Simulation summary

formula; symmetry; case; theory; remark; quadrupole coupling eQVzz/h of ²⁷Al [MHz]; net spin on the atom (in its Voronoi cell) [electrons]
α-Al2O3; R-3c; Ru on Al's site, charge +1, spin 1, about C1 symmetry, nucleus: Al with 6 O at 1.83 to 2.00 Å, 2.85 Å from the atom with the most spin; DD-PBE0 on HSE06 geometries; -; -2.43; 0.001
AlN; -; Zn-on-Al substitution paired with an Al-site vacancy, charge 0, spin 1, about Cs symmetry, nucleus: Al with 4 N at 1.87 to 1.88 Å, 3.82 Å from the atom with the most spin, mean of 2 alike; PBEsol on HSE06 geometries; "the ground state is unsure; may be spin-contaminated"; 2.87; 0.002